Calculated properties

[WC] Cu2Pt3Fe (Cmmm), (010)-oriented surface, 11.7 Å slab (remark: doubtful: it includes the strain energy of another functional's geometry): surface energy σ = 2.29 J m⁻²
[HSE06 hybrid DFT] Zn4Zr5Mg (P4/mmm), (101)-oriented surface, 6.5 Å slab (remark: doubtful: it includes the strain energy of another functional's geometry): surface energy σ = 1.78 J m⁻²
[HSE06 hybrid DFT] Cu2LiKBr4 (I222), (001)-oriented surface, 8.3 Å slab: surface energy σ = 0.05 J m⁻²
[GGA-PBEsol] GaBiO3 (P2_1/c), (001)-oriented surface, 7.5 Å slab: surface energy σ = 0.44 J m⁻²
[r2SCAN meta-GGA] CaSnO3 (R-3), (11-20) surface, 8.3 Å film: surface energy σ = 1.33 J m⁻²
[HSE06 hybrid DFT] Ga4BP5 (R3m), (11-20)-oriented surface, 5.6 Å slab: surface energy σ = 0.73 J m⁻²
[SCAN+rVV10] disilicon carbide (P2/m), (010)-oriented surface, 7.7 Å slab (remark: doubtful: it includes the strain energy of another functional's geometry): surface energy σ = 2.10 J m⁻²
[PBEsol+D3(BJ)] KCuH2 (C2/m), (110) surface, 4.2 Å film (remark: doubtful: it includes the strain energy of another functional's geometry): surface energy σ = 0.64 J m⁻²
[HSE06 hybrid DFT] Hf2S (P-3m1), (11-20) surface, 8.5 Å film (remark: doubtful: it includes the strain energy of another functional's geometry): surface energy σ = 1.88 J m⁻²
[r2SCAN meta-GGA] Ca3STe2 (P-3m1), (11-20)-oriented surface, 6.4 Å slab: surface energy σ = 0.77 J m⁻²
[SG4] Ag3Pt2Sc3 (P-62m), (10-10)-oriented surface, 12.5 Å slab (remark: doubtful: it includes the strain energy of another functional's geometry): surface energy σ = 1.86 J m⁻²
[GGA-PBEsol] AlCuNi (Cmcm), (001)-oriented surface, 9.5 Å slab: surface energy σ = 2.11 J m⁻²
[GGA-PBEsol] Ni6Fe (I4/mmm), (100)-oriented surface, 4.9 Å slab: surface energy σ = 2.81 J m⁻²
[GGA-PBEsol] HgPd (P2_13), (001)-oriented surface, 7.8 Å slab: surface energy σ = 0.87 J m⁻²
[r2SCAN meta-GGA] Fr2AsOF5 (I4mm), (100)-oriented surface, 12.7 Å slab (remark: doubtful: the cell isn't fully relaxed): surface energy σ = 0.15 J m⁻²
[SCAN+rVV10] MgCu2SiSSe3 (Cm), (010) surface, 7.9 Å film (remark: doubtful: it includes the strain energy of another functional's geometry): surface energy σ = 0.70 J m⁻²